First-principles data

Task: estimate the HSE06 on r²SCAN geometries result for an O atom (bonded to 3 In; 2.15 Å from the defect) at an O vacancy (charge +2; the missing O was bonded to 1 In and 2 Zn; nearest metals Zn at 2.2 Å, In at 2.6 Å, Zn at 2.9 Å, Zn at 3.2 Å and In at 3.2 Å) in amorphous 3:1:2 indium-gallium-zinc oxide (remark: such values missed their lab check; a learned potential made the glass).
Answer: ¹⁷O quadrupolar coupling constant C_Q 4.84 MHz

Task: estimate the HSE06 on r²SCAN geometries result for an O atom (bonded to 2 In and 2 Ga; 2.70 Å from the defect) at interstitial H (charge -1; as a hydroxyl; nearest metals Ga at 2.5 Å, Zn at 2.6 Å, Zn at 2.7 Å, In at 2.7 Å and Zn at 2.8 Å) in InGaZnO4 quenched into the amorphous state at 270 K ps⁻¹ (remark: such values missed their lab check; a learned potential made the glass; it may ionize in a larger cell; metals trap two of the electrons, and in HSE06 such forms are almost never as stable as charge +1; includes a lasting rearrangement of the glass).
Answer: ¹⁷O quadrupolar coupling constant C_Q 4.42 MHz

Task: estimate the LAK on r²SCAN geometries result for an O atom (bonded to 2 In and 1 Ga; 3.00 Å from the defect) at an O vacancy holding two H (charge +2; as one H on metal and a hydroxyl; the missing O was bonded to 2 In and 1 Ga; nearest metals Ga at 1.9 Å, In at 2.1 Å, In at 2.2 Å, Ga at 3.2 Å and Ga at 3.2 Å) in amorphous 1:3:2 indium-gallium-zinc oxide (remark: such values missed their lab check; a learned potential made the glass).
Answer: ¹⁷O quadrupolar coupling constant C_Q 5.33 MHz

Q: What does HSE06 on r²SCAN geometries give for an O atom (bonded to 2 Ga and 1 Zn; 3.05 Å from the defect) at interstitial H (charge -1; as H on metal; nearest metals Zn at 1.6 Å, Zn at 1.8 Å, Zn at 2.6 Å, Ga at 2.9 Å and Zn at 3.2 Å) in amorphous Ga-Zn oxide (Ga:Zn = 1:5) (remark: such values missed their lab check; a learned potential made the glass; usually not the lowest form at this charge)?
A: The ¹⁷O quadrupolar coupling constant C_Q is 5.54 MHz.